First-principles data

compound & case & functional & remark & result \\
\hline
Al(C2H5)Cp adsorbed on Al/Ru-terminated RuAl(110) & - & rev-vdW-DF2 & this method missed its lab check; an adsorbate's ring lies on the surface, and has nearly left its metal; some starts fell apart, so it may be short-lived & formation energy, ΔE_form, using solid Al, CH4 gas and H2 gas as references 4.34 eV \\
interstitial H near the Si(001)/Si4O5N2 interface & a-Si4O5N2 at 0.0 Å from interface 1, q = +1 with 1 bonded Si, q = -1 with 1 bonded Si, Fermi level at EV(Si), against gas-phase H2 molecules & HISS & one site in one model; includes a wider rearrangement of the stack; its rebonding leaves an atom further out short of a bond; not checked against measurements & formation energy (q = 0) 0.09 eV \\
substitutional indium (In_Hf) near the interface in an amorphous HfO2-on-InGaZnO4 stack, both layers amorphous & interface 1, 0.4 Å into amorphous HfO2, O coordination 6, Fermi energy at the top of the a-InGaZnO4 valence band, referenced to tetragonal In and hcp Hf & r²SCAN & one site in one model; includes a wider rearrangement of the stack; not converged with the cell's size; not checked against measurements & formation energy (q = +1) 6.53 eV \\
F on O's site in amorphous Ga-Zn oxide (Ga:Zn = 2:1) & at an O site originally bonded to Ga at 1.84 Å, Ga at 1.88 Å, Zn at 1.96 Å, Fermi level at the conduction band minimum, against ½F2 and ½O2 & HSE06 (relaxed in HSE06) & a learned potential made the glass; not checked against measurements; one site in one model; includes a lasting rearrangement of the glass & defect formation energy, q = +1 -0.37 eV \\
HCO on acac-precovered Ir(111) (1.9 acac/nm²) & 1.61 nm² cell, acac: acetylacetonate & optB88-vdW//rev-vdW-DF2 & the same calculation in rev-vdW-DF2 missed its lab check on clean surfaces & E_f [CH4(g)/H2O(g)/H2(g) reference] 1.05 eV \\
interstitial C near the interface of amorphous Al2O3 on amorphous InGaZn4O7 & 0.1 Å into the amorphous Al2O3 from interface 2, bonded to 2 O + 1 Zn at charge +3, bonded to 1 Ga + 1 O + 1 Zn at charge 0, Fermi level at the VBM of amorphous InGaZn4O7, against graphite & HSE & one site in one model; includes a wider rearrangement of the stack; not checked against measurements & formation energy (q = +1) 1.44 eV; formation energy (q = 0) 4.26 eV \\
O* on Al-terminated NiAl(100) (* = surface-bound atom) & - & RPBE//rev-vdW-DF2 & the same calculation in rev-vdW-DF2 missed its lab check & E_f (vs. H2O(g), H2(g)) -1.48 eV \\
HCOO adsorbed on Ru(0001) already carrying 5.9 CH3 adsorbates per square nanometre & 1.02 nm² surface supercell & optB88-vdW//rev-vdW-DF2 & the same calculation in rev-vdW-DF2 missed its lab check on clean surfaces & E_f [H2O(g)/CH4(g)/H2(g) reference] 0.22 eV; adsorption energy difference from the bare surface (positive if weaker) -0.32 eV \\
Ru(PF3)2 on Ru/Si-terminated RuSi(110) (CsCl type) with 6.2 P/nm² precoverage & 0.97 nm² surface supercell & rev-vdW-DF2 & this method missed its lab check on clean surfaces; the surface itself rearranges; the layer rearranges into a higher form than its reference, and a lower one may exist & E_f (vs. Ru(s), HF(g), PH3(g), H2(g)) -4.67 eV; adsorption energy difference from the bare surface (positive if weaker) -0.19 eV \\
interstitial H near the interface of amorphous HfO2 on amorphous Al2O3 & 1.1 Å into the amorphous Al2O3 from interface 1, bonded to 1 O at charge +1, bonded to 1 Al + 1 Hf at charge -1, Fermi level at the VBM of amorphous HfO2, against H2 molecules & r²SCAN & one site in one model; not checked against measurements & formation energy (q = 0) 2.21 eV; formation energy (q = -1) 3.54 eV \\
a C vacancy near the interface of SiO2 on the polar faces of 4H-SiC (model 3) & 3.2 Å into the 4H-SiC from interface 2, the C face, (000-1), of 4H-SiC against SiO2, at a site bonded to 4 Si, Fermi level at the VBM of 4H-SiC, against graphite & r²SCAN & one site in one model; includes a wider rearrangement of the stack; involves a charge that breaks a bond of the interface's own; not checked against measurements & formation energy (q = 0) 4.32 eV \\
interstitial H near the interface of Hf0.5Zr0.5O2/SiO2 on Si(001) & 0.7 Å into the amorphous SiO2 from interface 1, the upper (001) face of Si against SiO2, bonded to 2 Si at charge +1, bonded to 1 Si at charge -1, Fermi level at the VBM of Si, against H2 molecules & r²SCAN & one site in one model; not converged with the cell's size; its depth differs with its charge; not checked against measurements & formation energy (q = -1) 1.62 eV \\